Simulation summary

ZrO2:Gd (Pca2₁, 6.25% cation-site substitution, 1.56% of O sites vacant for charge balance), Zr30Gd2O63 SQS (one configuration), (111) film strained biaxially by 0%, collective polarization reversal, anions crossing the cation planes, Pbcm-mediated
functional: r2SCAN+rVV10
remark: not checked against measurements
switching barrier: 147.1 meV per formula unit
energy of the reversed state relative to the start, with the dopants left in place: 16.5 meV per formula unit
spontaneous polarization (half the charge switched along c): 67.5 μC/cm²
spontaneous polarization (normal to the film): 39.2 μC/cm²

an adlayer of Me-amd on Al-terminated RuAl(100), 1.61 nm² cell, Me-amd: N,N'-dimethylacetamidinate
functional: rev-vdW-DF2
remark: not checked against measurements; at best metastable in rev-vdW-DF2; a forced packing, past saturation
mean formation energy per adsorbate (5.0 per nm², against CH4(g), NH3(g) and H2(g)): 3.71 eV

MoO(CH2CHCH2) on Mo(111)
functional: optB88-vdW//rev-vdW-DF2
remark: the same calculation in rev-vdW-DF2 missed its lab check
formation energy (against Mo(s), CH4(g), H2O(g) and H2(g)): 0.07 eV

aqueous cleavage of the Si-O bond of Si(OH)2-O in the ring Si(OH)2O(Si(OH)2O)3 (a cluster model of SiO2) by water, neat H₂O, associative path, 3 added explicit H₂O
functional: ωB97M-V/SMD//B3LYP-D4
remark: this method missed its lab check
Gibbs energy barrier at 25 °C (largest rise from the reactants or any minimum reached first): 81.8 kJ/mol
log10 of the Eyring rate per bond in s⁻¹ (25 °C, in pure water): -1.5

amorphous Si3N4 surface with 4.3 NH2 nm⁻² and 4.3 NH nm⁻², reaction [C5H7O2]* + Hf(OtBu)4 → OtBu* + [C5H7O2]Hf(OtBu)3 (Hf(OtBu)4 = tetrakis(tert-butoxo)hafnium) at a full inhibitor layer of acetylacetone (enol) (bound by Hacac + NH2* → C5H7O2* + NH3; 3.4 per nm²), less one molecule per cell,, 1.16 nm² supercell, gas pressure 10 Pa
functional: transition-state theory on r2SCAN+rVV10
remark: not checked against measurements; crowded by its periodic images; from a constrained structure, not a true saddle; its edge-sharing tetrahedra may be unusually reactive; one patch of a glass that a learned potential made; the slab has a lower form; with estimated vibrations
log10 of the prefactor of the reaction from the adsorbed state in s⁻¹ (250 °C): 13.1
log10 of the rate constant of the reaction from the adsorbed state in s⁻¹ (250 °C): -35.3

a-InGaZnO (In:Ga:Zn = 1:3:6), O atom (bonded to 1 In and 2 Zn; 3.00 Å from the defect) at interstitial H (charge -1; as H on metal; nearest metals Ga at 1.6 Å, Zn at 2.1 Å, In at 2.7 Å, Zn at 3.2 Å and Ga at 3.3 Å)
functional: r2SCAN
remark: not checked against measurements; a learned potential made the glass; usually not the lowest form at this charge; includes a lasting rearrangement of the glass; without the cell's charged background, about 0.2 eV higher per unit of positive charge; with the core hole its sign may differ
initial-state O 1s binding-energy shift (relative to its element's mean in the defect-free film): -0.75 eV
initial-state O 1s binding-energy shift (relative to the same atom without the defect): -0.31 eV

M-phase (P21/c) HfO2 (011) film with 8 layers of metal ions and vacuum on both sides, adsorbate-free (1 × 2) surface unit cell
functional: r2SCAN+rVV10
remark: not checked against measurements
mean bond length in cation layer 1 (counted from the surface, mean of both faces): 2.062 Å
mean bond length in cation layer 2 (counted from the surface, mean of both faces): 2.120 Å
mean bond length in cation layer 3 (counted from the surface, mean of both faces): 2.123 Å
mean bond length in cation layer 4 (counted from the surface, mean of both faces): 2.127 Å

gas-phase reaction HCl + SiF(OSiH3)3 → HF + SiCl(OSiH3)3, second reactant: a molecular model of a fluoride; surface modeled: silica
functional: CCSD(T)//ωB97X-D3(BJ)
remark: not checked against measurements
reaction enthalpy at 298 K: 54.6 kJ/mol

low-density amorphous structure of InGaZnO4 at 5.53 grams per cubic centimetre, Ga atom (bonded to 4 O; 2.42 Å from the defect) at interstitial H (charge -1; as a hydroxyl; nearest metals Ga at 2.4 Å, Zn at 2.5 Å, In at 3.1 Å, Ga at 3.4 Å and Zn at 3.6 Å)
functional: r2SCAN
remark: such values missed their lab check; a learned potential made the glass; metals trap two of the electrons, and in HSE06 such forms are almost never as stable as charge +1; includes a lasting rearrangement of the glass
quadrupole coupling C_Q of ⁷¹Ga: -19.6 MHz
field-gradient asymmetry η: 0.82

gas-phase ligand exchange AlH(CH3)2 + AlH3 → AlH2(CH3) + AlH2(CH3)
functional: ωB97M-V//ωB97X-D3(BJ)
remark: not checked against measurements
reaction enthalpy at 298 K: -0.1 kJ/mol
Gibbs energy of reaction at 100 °C and 1 bar: -6.0 kJ/mol
Gibbs energy of reaction at 200 °C and 1 bar: -7.6 kJ/mol
Gibbs energy of reaction at 300 °C and 1 bar: -9.2 kJ/mol
Gibbs energy of reaction at 400 °C and 1 bar: -10.8 kJ/mol

amorphous Ga-Zn oxide (Ga:Zn = 1:1), O atom (bonded to 1 Ga and 2 Zn at 1.83 to 1.97 Å), defect-free, quenched sample 2
functional: HSE06 on r2SCAN geometries
remark: such values missed their lab check; a learned potential made the glass
quadrupole coupling C_Q of ¹⁷O: 4.58 MHz

RhAl [Pm-3m], randomly placed Cl atoms on Rh sites, 6.1 per 100 lattice sites, or 12% of the Rh sites
functional: PBEsol
remark: many defects may have changed form on relaxing
shortest distance from Cl to the nearest Cl: 2.70 Å
shortest distance from Cl to the nearest Rh: 2.38 Å
shortest distance from Cl to the nearest Al: 2.20 Å
shortest distance from Rh to the nearest Rh: 2.84 Å
shortest distance from Rh to the nearest Al: 2.37 Å
shortest distance from Al to the nearest Al: 2.57 Å

α-AlF3(01-12) decorated with a single added AlF3 unit, reaction Al* + 3 F* + SiI4(g) → AlF2I(g) + SiFI3(g) at the added Al atom (originally bonded to 5 F), lateral cell area of 1.92 nm²
functional: RPBE//r2SCAN+rVV10
remark: r2SCAN+rVV10 missed its lab check on which materials etch
overall reaction energy per atom removed: 1.61 eV

gaseous SnH3(SH), name: trihydrido(sulfanyl)tin
functional: B2GP-PLYP-D3(BJ)//ωB97X-D3(BJ)
remark: not checked against measurements
vertical ionization energy: 9.53 eV
adiabatic ionization energy: 9.17 eV
adiabatic electron affinity: 0.24 eV
anion vertical detachment energy: 1.62 eV

theta-CuAl2 [I4/mcm], P on Cu's site
functional: RPBE
remark: not checked against measurements
lowest principal value of the elastic dipole (positive if it expands the crystal): 0.3 eV
middle principal value of the elastic dipole (positive if it expands the crystal): 0.3 eV
highest principal value of the elastic dipole (positive if it expands the crystal): 5.3 eV

Al(CH3CH(CH2)CH3)F2 adsorbate on a γ-TiAl(110) slab with a terminating Al layer
functional: r2SCAN+rVV10//rev-vdW-DF2
remark: the same calculation in rev-vdW-DF2 missed its lab check; the slab's lower magnetic state isn't used
adsorption energy (negative if bound): -2.30 eV
formation energy (against Al(s), CH4(g), HF(g) and H2(g)): -2.14 eV